{"compound": "Hg2SiGeN4", "space_group": "P3m1", "system": "1 + 1 superlattice", "method": "r²SCAN", "remark": "doubtful: it includes the strain energy of another functional's geometry", "enthalpy of formation [eV/atom]": 0.43}
{"compound": "mäkinenite (NiSe)", "expt.": "NiSe (phase not stated): formation enthalpy = -14.7 kcal/mol, or -0.319 eV/atom (precipitated)", "method": "LAK", "remark": "doubtful: it includes the strain energy of another functional's geometry", "enthalpy of formation [eV/atom]": -0.25}
{"compound": "ScGaAlN3 (scandium gallium aluminum nitride)", "space_group": "I4mm", "method": "GGA-PBE", "remark": "doubtful: it includes the strain energy of another functional's geometry", "enthalpy of formation [eV/atom]": -0.97}
{"compound": "MnCrNi2As2 (manganese chromium nickel arsenide)", "space_group": "Pm", "system": "superlattice period 2 + 2", "method": "GGA-PBEsol", "enthalpy of formation [eV/atom]": -0.17}
{"compound": "AlBNAs", "space_group": "P3m1", "method": "GGA-PBEsol", "enthalpy of formation [eV/atom]": -0.60}
{"compound": "MoWSe2S2", "space_group": "P-6m2", "system": "superlattice period 2 + 2", "method": "rVV10", "enthalpy of formation [eV/atom]": -0.73}
{"compound": "FePb2Se2Te", "space_group": "P3m1", "method": "GGA-PBE", "remark": "doubtful: it includes the strain energy of another functional's geometry", "enthalpy of formation [eV/atom]": -0.20}
{"compound": "Nb2Zr2TaHfN6", "space_group": "P3m1", "system": "superlattice period 2 + 2", "method": "GGA-PBE", "enthalpy of formation [eV/atom]": -1.33}
{"compound": "intermetallic YNiCo", "space_group": "Imma", "method": "GGA-PBEsol", "enthalpy of formation [eV/atom]": -0.30}
{"compound": "1T-NiTe2", "expt.": "formation enthalpy = -21 kcal/mol (298 K)", "method": "GGA-PBE", "remark": "doubtful: it includes the strain energy of another functional's geometry", "enthalpy of formation [eV/atom]": -0.22}
{"compound": "Li2SrNb2O7 (lithium strontium niobium oxide)", "space_group": "I4/mmm", "method": "DFT-LDA", "remark": "doubtful: it includes the strain energy of another functional's geometry", "enthalpy of formation [eV/atom]": -3.04}
{"compound": "Zn2MgCdSe2S2", "space_group": "P-42m", "system": "superlattice period 2 + 2", "method": "PET-MAD-S 1.6 (machine-learned potential)", "enthalpy of formation [eV/atom]": -1.05}